Computed values

At the r2SCAN level, the calcium indium niobium oxide CaInNbO₅ (space group C2/c) shows a hole effective mass at 11° from the normal to the bc plane of 2.2 m_e and a mh at 11° to [001] of 4.1 m_e. At the r2SCAN level, ZnSeF (space group C2) shows an effective hole mass along a direction 7° from the a axis of 1.0 m_e, a b-axis hole effective mass of 2.3 m_e and a hole effective mass at 7° from the c* axis of 2.9 m_e. At the r2SCAN+rVV10 level, C10H8MnO6 (space group C2/c) shows an effective hole mass along a direction 17° from the a axis of 35 m_e. At the r2SCAN+U+rVV10 level, the nickel technetium bromide NiTcBr₆ (space group P-31m) shows a hole effective mass in the ab plane of 2.7 m_e and a c-axis hole effective mass of 6.3 m_e. According to r2SCAN, Sr2Mg(BO3)2 (space group C2/m) has a b-axis hole effective mass of 1.0 m_e, a hole effective mass along a of 1.8 m_e and a mh* (⊥ ab plane) of 25 m_e. At the r2SCAN+rVV10 level, the cesium chloride CsCl₅ (space group C2/m) shows a hole effective mass along [10−1] of 1.3 m_e, a mh* at 17° from [101] of 1.9 m_e and a b-axis hole effective mass of 7.1 m_e. At the r2SCAN+rVV10 level, the rubidium bismuth copper chloride RbBiCuCl₆ (space group C2) shows a hole effective mass along a of 7.3 m_e, a mh* (⊥ ab plane) of 9.5 m_e and a b-axis hole effective mass of 14 m_e. According to r2SCAN+U, Cs2ZnFe3F12 (space group C2/m) has a hole effective mass at 20° from the c* axis of 13 m_e and a b-axis hole effective mass of 37 m_e. According to r2SCAN+U, the radium manganese fluoride RaMnF₆ (space group R-3m) has a hole effective mass in the ab plane of 4.1 m_e and a c-axis hole effective mass of 11 m_e. At the r2SCAN level, the thallium nickel neptunium sulfide Tl₂Ni₂NpS₄ (space group C2/m) shows a mh at 19° to [001] of 1.7 m_e, a b-axis hole effective mass of 2.5 m_e and a hole effective mass at 19° from the normal to the bc plane of 5.4 m_e. According to r2SCAN, SrSi(AsO₄)₂ (space group C2/m) has a b-axis hole effective mass of 1.1 m_e, a mh* at 14° from [10−1] of 2.0 m_e and a mh* at 10° from [101] of 29 m_e. According to r2SCAN+U, the calcium vanadium oxide CaV₅O₇ (space group P2₁/c) has a hole effective mass along [101] of 1.6 m_e and a b-axis hole effective mass of 18 m_e.